First-principles data

Crystal, Functional, Remark, Result
columbite-type MgNb2O6(110)/orthorhombic SrSi6N8(010) heterojunction, r2SCAN+rVV10 with HSE06 band edges, -, valence offset (film less substrate) -1.86 eV; conduction offset (film less substrate) -1.12 eV
Ir3Nb on top of amorphous SiO2, r2SCAN with HSE06 band edges, a learned potential made the glass; doubtful, hole barrier 4.75 eV
"AlGaSb (Al fraction 0.125)/InGaSb (In fraction 0.1875) heterostructure, pseudomorphic on GaSb(001)", HSE06+SOC, -, electron barrier from the first layer into the second -0.170 eV; hole barrier from the first layer into the second -0.121 eV; theoretical first layer's gap 0.716 eV; theoretical second layer's gap 0.425 eV
"orthorhombic InPO4(112) deposited on cubic ZnS(110), fit 2", r2SCAN+rVV10, -, work of separation 0.475 J/m²; shortest distance across 1.98 Å; interface dipole -0.174 eV